First-principles data

formula & symmetry & theory & inverse screening length [Å⁻¹] \\
\hline
CrHgO$_4$ & Cmcm, #63 & a fit to the RPA's screening (on r2SCAN's bands) & 1.29 \\
ordered Ga$_{0.875}$Al$_{0.125}$P & F$\bar{4}$3m, #216 & a fit to the RPA's screening (on r2SCAN's bands) & 1.24 \\
ordered Mg$_{0.5}$Cd$_{0.5}$Te & P$\bar{4}$m2, #115 & a fit to the RPA's screening (on r2SCAN's bands) & 1.11 \\
rutile GeO$_2$ & - & a fit to the RPA's screening (on r2SCAN's bands) & 1.52 \\
pyrochlore La2Hf2O7 & Fd-3m & a fit to the RPA's screening (on r2SCAN's bands) & 1.42 \\
rock salt LiBr & Fm$\bar{3}$m, #225 & a fit to the RPA's screening (on r2SCAN's bands) & 1.21 \\
Ag2MgSiTe4 & I-4 & a fit to the RPA's screening (on r2SCAN's bands) & 1.14 \\
Cd4ZnTe5 & I-4 & a fit to the RPA's screening (on r2SCAN's bands) & 1.14 \\
GaCuSiSe$_4$ & I$\bar{4}$, #82 & a fit to the RPA's screening (on r2SCAN's bands) & 1.22 \\
AlNdSrO$_4$ & I4mm, #107 & a fit to the RPA's screening (on r2SCAN's bands) & 1.45 \\
SrCa(O2)2 & P4/mmm & a fit to the RPA's screening (on r2SCAN's bands) & 1.48 \\
PbSi$_3$O$_8$ & P3$_2$21, #154 & a fit to the RPA's screening (on r2SCAN's bands) & 1.30 \\
cotunnite-type TiO$_2$ & - & a fit to the RPA's screening (on r2SCAN's bands) & 1.56 \\
AlZnPS & R3m, #160 & a fit to the RPA's screening (on r2SCAN's bands) & 1.24 \\
AgAl3As2Se2 & P-4m2 & a fit to the RPA's screening (on r2SCAN's bands) & 1.19 \\
Pb2B2O5 & P21/c & a fit to the RPA's screening (on r2SCAN's bands) & 1.31 \\
MgCN2 & R-3m & a fit to the RPA's screening (on r2SCAN's bands) & 1.40 \\
high-temperature clinoenstatite (MgSiO$_3$) & - & a fit to the RPA's screening (on r2SCAN's bands) & 1.43 \\
B4C & Cm & a fit to the RPA's screening (on r2SCAN's bands) & 1.50 \\
Ba2Hf7O16 & R-3 & a fit to the RPA's screening (on r2SCAN's bands) & 1.45 \\
Pb4Hf3TeO13 & R3m & a fit to the RPA's screening (on r2SCAN's bands) & 1.35 \\
rhombohedral WLaN$_3$ & - & a fit to the RPA's screening (on r2SCAN's bands) & 1.46 \\
ZrPbO$_4$ & P2/c, #13 & a fit to the RPA's screening (on r2SCAN's bands) & 1.37 \\
Nb$_2$SnZnO$_8$ & C2/c, #15 & a fit to the RPA's screening (on r2SCAN's bands) & 1.43 \\